Computed values

Within HSE06+BSE, delafossite AgAlO₂ [No. 166] is found to have a refractive index at λ = 589 nm from the Bethe–Salpeter equation of 2.476. BaNb2O6 [P4/mmm] was studied in HSE06+BSE, where its refractive index at λ = 589 nm from the Bethe–Salpeter equation equals 2.590. tetragonal BeZnTe₂ [No. 115] (uniaxial [001] strain of +1.5%, laterally clamped) was studied in HSE06+BSE, where its refractive index at λ = 589 nm from the Bethe–Salpeter equation equals 3.174. Within HSE06+BSE, rhombohedral LaGaO₃ (uniaxial [0001] strain of -3%, laterally clamped) is found to have a refractive index at λ = 589 nm from the Bethe–Salpeter equation of 2.173.